Computed values

## layered hexagonal GaN doped with 8.33 cat% In, held flat, film constrained in plane to the (0001) net of the wurtzite phase, equibiaxial strain -1%, alloy modeled by one Ga44In4N48 SQS
r2SCAN results
remark: not checked against measurements
a-axis lattice parameter: 3.182 Å
unit-cell dimension along the c axis: 5.361 Å

## In+Lu co-substituted AlN in the zinc blende structure (cation site fractions: In 8.33%, Lu 8.33%), fully relaxed, single Al40In4Lu4N48 SQS
r2SCAN+rVV10 results
remark: not checked against measurements
a-axis lattice parameter: 4.475 Å